Computed values

Task: estimate the r2SCAN on r2SCAN+rVV10 geometries result for P_Se-substituted γ-InSe (R3m) at an P fraction of 2% on the Se site, 3.4×10²⁰ cm⁻³ (no SOC, bulk layered, periodic neutral dopants at the undoped r2SCAN+rVV10 lattice constants, 3m site beside 3 In, lower half of the layer in z) (remark: not checked against measurements; another form is close in energy, and other methods may prefer it).
Answer: Fermi level below the valence band edge 0.211 eV and Fermi level below the conduction band edge 0.970 eV

Task: estimate the TASK on r2SCAN+rVV10 geometries result for 2H-MoS₂:N (P63/mmc, [N] = 7.7×10²⁰ cm⁻³, 2.08% of S sites) (bulk layered material, ordered neutral dopants, lattice constants fixed at pristine r2SCAN+rVV10 values, SOC neglected) (remark: not checked against measurements).
Answer: Fermi level below the valence band edge (undoped host with as many holes in jellium) 0.399 eV

Q: What does HSE06 on r2SCAN+rVV10 geometries give for 2H-MoTe₂:Ta (P63/mmc, [Ta] = 5.4×10²⁰ cm⁻³, 4.17% of Mo sites) (bulk layered material, ordered neutral dopants, lattice constants fixed at pristine r2SCAN+rVV10 values, SOC neglected) (remark: not checked against measurements; the sampled k-points may miss some valleys)?
A: The Fermi level below the valence band edge is 0.122 eV and the Fermi level below the conduction band edge is 1.264 eV.

Task: estimate the TASK on r2SCAN geometries result for GaAlAs2 (P-4m2) with C on 1.56% of the As sites (3.4×10²⁰ cm⁻³) (ordered alloy, periodic array of neutral dopants, at the undoped r2SCAN lattice, no spin-orbit coupling) (remark: not checked against measurements).
Answer: Fermi level below the valence band edge (undoped host with as many holes in rigid bands) 0.126 eV and density of states at the Fermi level (undoped host with as many holes in rigid bands) 4.5e+21 per eV per cm³

Task: estimate the HSE06 on r2SCAN geometries result for the P-4m2 phase of Si₃Ge with zinc substituted for 2.08% of its silicon atoms (7.5×10²⁰ dopants per cm³) (ordered (non-random) alloy, ordered array of neutral dopants, site adjacent to 2 Si and 2 Ge atoms, undoped-host r2SCAN cell, site point group C2v, SOC off) (remark: not checked against measurements; another form is close in energy, and other methods may prefer it).
Answer: Fermi level below the valence band edge (undoped host with as many holes in rigid bands) 0.423 eV and density of states at the Fermi level (undoped host with as many holes in rigid bands) 5.9e+21 per eV per cm³

Task: estimate the HSE06 on r2SCAN geometries result for Be-doped AlAs (F-43m, 6.8×10²⁰ cm⁻³, 3.12% of Al sites substituted) (regularly spaced neutral dopants, constrained to the pristine r2SCAN cell, no SO coupling) (remark: not checked against measurements).
Answer: Fermi level below the valence band edge (undoped host with as many holes in rigid bands) 0.150 eV and density of states at the Fermi level (undoped host with as many holes in rigid bands) 6.7e+21 per eV per cm³

Q: What does LAK on r2SCAN geometries give for crystalline SiGe (F-43m) containing 6.25 Be_Si impurities per hundred Si sites (1.5×10²¹ cm⁻³) (atomically ordered alloy, neutral dopants on a regular lattice, r2SCAN cell of the dopant-free crystal, SOC off) (remark: not checked against measurements)?
A: The Fermi level below the valence band edge (undoped host with as many holes in rigid bands) is 0.660 eV and the density of states at the Fermi level (undoped host with as many holes in rigid bands) is 7.8e+21 per eV per cm³.

Q: What does HSE06 on r2SCAN geometries give for Be-doped AlP (F-43m, 7.6×10²⁰ cm⁻³, 3.12% of Al sites substituted) (regularly spaced neutral dopants, constrained to the pristine r2SCAN cell, no SO coupling) (remark: not checked against measurements)?
A: The Fermi level below the valence band edge (undoped host with as many holes in jellium) is 0.139 eV.

Q: What does TASK on r2SCAN geometries give for Mg-doped AlAs (F-43m, 6.8×10²⁰ cm⁻³, 3.12% of Al sites substituted) (regularly spaced neutral dopants, constrained to the pristine r2SCAN cell, no SO coupling) (remark: not checked against measurements)?
A: The Fermi level below the valence band edge (undoped host with as many holes in jellium) is 0.145 eV.

Q: What does r²SCAN give for the P-4m2 phase of InAlP₂ with beryllium substituted for 3.12% of its indium atoms (3.4×10²⁰ dopants per cm³) (atomically ordered alloy, neutral dopants on a regular lattice, r2SCAN cell of the dopant-free crystal, SOC off) (remark: not checked against measurements)?
A: The Fermi level below the valence band edge (undoped host with as many holes in rigid bands) is 0.151 eV and the density of states at the Fermi level (undoped host with as many holes in rigid bands) is 4.2e+21 per eV per cm³.

Task: estimate the TASK on r2SCAN+rVV10 geometries result for 2H-MoS₂ (space group P63/mmc) doped with 2.3×10²¹ cm⁻³ zirconium occupying 12.5% of the molybdenum sites (bulk layered material, ordered neutral dopants, lattice constants fixed at pristine r2SCAN+rVV10 values, SOC neglected) (remark: not checked against measurements).
Answer: Fermi level below the valence band edge (undoped host with as many holes in jellium) 0.913 eV

Task: estimate the r²SCAN result for crystalline GaSb (F-43m) containing 6.25 Ge_Sb impurities per hundred Sb sites (1.1×10²¹ cm⁻³) (without spin-orbit coupling, r2SCAN+rVV10 cell size and shape kept as before doping, periodically spaced neutral dopants) (remark: not checked against measurements).
Answer: Fermi level below the valence band edge (undoped host with as many holes in rigid bands) 0.388 eV and density of states at the Fermi level (undoped host with as many holes in rigid bands) 4.8e+21 per eV per cm³